{"compound": "Bi2BaTe4", "space_group": "No. 166", "method": "DD-RSH-CAM", "theoretical Eg [eV]": 1.00}
{"compound": "Sn2Zn2Cu4Se7S", "space_group": "No. 1", "system": "at 1.5 GPa", "method": "HSEsol", "theoretical Eg [eV]": 0.72}
{"compound": "MgThBr6", "space_group": "P-31m", "method": "BEEF-vdW", "E_form [eV per atom]": -1.83}
{"compound": "AlNi2Ta", "space_group": "No. 123", "method": "LDA", "density of states within about 0.2 eV of the Fermi energy [states/eV per atom]": 0.691}
{"compound": "Zn4SnGe3N8", "space_group": "P1", "method": "PET-MAD-S 1.6 (machine-learned potential)", "E_form [eV per atom]": -0.30}
{"compound": "Ba2RhPd", "space_group": "R3m", "method": "r²SCAN", "density of states within about 0.2 eV of the Fermi energy [states/eV per atom]": 0.537, "mean Fermi velocity ⟨vF⟩ [10⁵ m/s]": 3.110}
{"compound": "AlInSc2N4", "space_group": "No. 99", "system": "+0.75% biaxial strain in the (001) plane", "method": "HSE06", "cell volume per atom [A^3/atom]": 11.1}
{"compound": "ZrTi3Ta4Si4", "space_group": "Amm2", "method": "r²SCAN", "E_form [eV per atom]": -0.60}